Calculated properties

| crystal | space group | system | functional | remark | result |
|---|---|---|---|---|---|
| Ca3Au4 | R-3 | - | HISS | - | mean density of states in a window of roughly ±0.4 eV centred on EF 0.331 states/eV per atom |
| Sr3ScIn12 | P4/mmm | neutral Sr_i defect, 32-atom cell | LDA | - | mean density of states in a window of roughly ±0.4 eV centred on EF 0.520 states/eV per atom |
| Sr2PdSn3 | Fmmm | Eu substituting for Sr (next to 2 Pd and 10 Sn), 12.5% Eu | HSEsol | - | mean density of states in a window of roughly ±0.4 eV centred on EF 0.368 states/eV per atom; electron spin polarization in an energy window around EF -0.38 %; total spin moment per cell 7.073 μ_B; highest spin moment of any atom 7.005 μ_B |
| NiAuSnSb | P3m1 | Ga_Sn defect, 1 in 9 | PBEsol | - | mean density of states in a window of roughly ±0.4 eV centred on EF 0.449 states/eV per atom |
| TaPd2 | Immm | - | r²SCAN | - | mean density of states in a window of roughly ±0.4 eV centred on EF 0.558 states/eV per atom |
| MgLa2CoC | P4/mmm | Fe substituting for Co, 1 in 6 | AM05 | - | mean density of states in a window of roughly ±0.4 eV centred on EF 0.691 states/eV per atom |
| A15 W3Si | - | Ge_Si defect, 12.5% Ge | r²SCAN | - | mean density of states in a window of roughly ±0.4 eV centred on EF 0.415 states/eV per atom |
| Ba2Mg3Si4 | P-1 | Ga substituting for Si (site 2 of 4), 1 in 16 | HSE06 | - | mean density of states in a window of roughly ±0.4 eV centred on EF 0.186 states/eV per atom |
| Fe6AlGe | P-6m2 | Ru_Fe defect (site 1 of 2), 1 in 18 | HSE06 | - | mean density of states in a window of roughly ±0.4 eV centred on EF 0.355 states/eV per atom; electron spin polarization in an energy window around EF -32.23 %; total spin moment per cell 48.23 μ_B; highest spin moment of any atom 3.040 μ_B |
| Ni3Si | Pm-3m | - | optB86b-vdW | - | mean density of states in a window of roughly ±0.4 eV centred on EF 0.657 states/eV per atom |
| normal spinel NiAl2O4 | - | - | r2SCAN+rVV10 | doubtful: the run may have ended in a false, metastable or unconverged electronic or spin state | mean density of states in a window of roughly ±0.4 eV centred on EF 0.426 states/eV per atom; electron spin polarization in an energy window around EF -100 % |
| La2BiO2 | I4/mmm | Se substituting for O, 1 in 10 | LDA | - | mean density of states in a window of roughly ±0.4 eV centred on EF 0.204 states/eV per atom |
| Sc3Zr5N8 | R-3m | - | HSEsol | - | mean density of states in a window of roughly ±0.4 eV centred on EF 0.227 states/eV per atom |
| Sc3Mn2CuPb3 | Amm2 | - | PBEsol | - | mean density of states in a window of roughly ±0.4 eV centred on EF 0.830 states/eV per atom; electron spin polarization in an energy window around EF -41.56 %; highest spin moment of any atom 3.290 μ_B |
| ZrIn3 | I4/mmm | neutral In vacancy (site 1 of 2), 36-atom cell | PBEsol | - | mean density of states in a window of roughly ±0.4 eV centred on EF 0.492 states/eV per atom |
| Y2ZrPd9 | P4/mmm | - | HSE12s | - | mean density of states in a window of roughly ±0.4 eV centred on EF 0.201 states/eV per atom |
| ThRh4B4 | P4_2/nmc | - | HSEsol | - | mean density of states in a window of roughly ±0.4 eV centred on EF 0.291 states/eV per atom |
| TiRu2Ni2Al3 | Cm | Sc_Ti defect, 1 in 4 | PBEsol | doubtful: it relaxed to a cell whose proportions differ from the given one's by over 8% | mean density of states in a window of roughly ±0.4 eV centred on EF 0.428 states/eV per atom |
| AlB3P2As2 | P3m1 | neutral As vacancy (3-fold site), 32-atom cell | PBEsol | - | mean density of states in a window of roughly ±0.4 eV centred on EF 0.157 states/eV per atom |
| NbCoCu | Amm2 | Ir substituting for Co (6-fold site), 1 in 12 | HSE06 | - | mean density of states in a window of roughly ±0.4 eV centred on EF 0.553 states/eV per atom; electron spin polarization in an energy window around EF -13.46 %; total spin moment per cell 30.8 μ_B; highest spin moment of any atom 2.177 μ_B |
| WAs2 | C2/m | Sn_W defect, 16.7% Sn | HSE03 | - | mean density of states in a window of roughly ±0.4 eV centred on EF 0.373 states/eV per atom |
| Sc10In3Sb3 | P-62m | - | HSE06 | - | mean density of states in a window of roughly ±0.4 eV centred on EF 0.514 states/eV per atom |
| Pd2Pt6In | Imm2 | - | HISS | - | mean density of states in a window of roughly ±0.4 eV centred on EF 0.620 states/eV per atom; mixing energy relative to Pt8In and Pd8In in the I4/mmm structure -18.51 meV per atom |
| PtSbSe | P3m1 | Mo_Sb defect, 1 in 9 | HSE06 | - | mean density of states in a window of roughly ±0.4 eV centred on EF 0.296 states/eV per atom |
| TaSi2C3 | Cmc21 | - | PBEsol | - | mean density of states in a window of roughly ±0.4 eV centred on EF 0.264 states/eV per atom; polycrystalline shear modulus in the Voigt-Reuss-Hill approximation 101.6 GPa; Young's modulus (Voigt–Reuss–Hill average) 263.6 GPa; isotropic Poisson ratio (VRH) 0.297; longitudinal sound velocity vl (polycrystalline) 7.235 km/s; transverse sound velocity vt of the polycrystalline aggregate 3.885 km/s |
| In3Te4 | R-3m | I_Te defect (3-fold site), 1 in 16 | r2SCAN+rVV10 | - | mean density of states in a window of roughly ±0.4 eV centred on EF 0.230 states/eV per atom |
| Hf4N5 | I4/m | - | r²SCAN | - | mean density of states in a window of roughly ±0.4 eV centred on EF 0.179 states/eV per atom |
| Co7Cu3 | P3m1 | - | HISS | doubtful: the cell isn't fully relaxed | mean density of states in a window of roughly ±0.4 eV centred on EF 0.321 states/eV per atom; electron spin polarization in an energy window around EF -31.86 %; highest spin moment of any atom 2.176 μ_B |
| La3Rh7Au2 | C2/m | neutral La_Rh defect (6-fold site), 36-atom cell | HSEsol | - | mean density of states in a window of roughly ±0.4 eV centred on EF 0.517 states/eV per atom |
| L12 PdCu3 | Pm-3m | - | HSEsol | - | mean density of states in a window of roughly ±0.4 eV centred on EF 0.245 states/eV per atom |
| AgInSe2 | R-3m | - | PBEsol | - | mean density of states in a window of roughly ±0.4 eV centred on EF 0.356 states/eV per atom |
| Ni3Sn-type Ti3In | - | - | MS-B86bl | doubtful: the average over energy may be far from the value at the Fermi level itself, and can even change the other way | mean density of states in a window of roughly ±0.4 eV centred on EF 1.187 states/eV per atom |